## dissociative electron attachment to gas-phase BaF yielding F⁻ and Ba
PBE0-D3(BJ)//ωB97X-D3(BJ) results
remark: not checked against measurements
thermodynamic threshold energy at 0 K: 2.78 eV

## the gas-phase dissociative electron attachment e⁻ + CF3CF2CHF2 → C2F5⁻ + CHF2, parent molecule: 1,1,1,2,2,3,3-heptafluoropropane
B2GP-PLYP-D3(BJ)//ωB97X-D3(BJ) results
remark: not checked against measurements
thermodynamic threshold energy at 0 K: 1.97 eV

## the gas-phase dissociative electron attachment e⁻ + MoCl2(NH2) → MoCl2 + NH2⁻
r2SCAN-D4//ωB97X-D3(BJ) results
remark: not checked against measurements
thermodynamic threshold energy at 0 K: 3.05 eV

## electron-attachment-induced cleavage of vapor-phase Sn(O)H into neutral SnH and the atomic oxygen anion
ωB97M-V//ωB97X-D3(BJ) results
remark: not checked against measurements
thermodynamic threshold energy at 0 K: 2.05 eV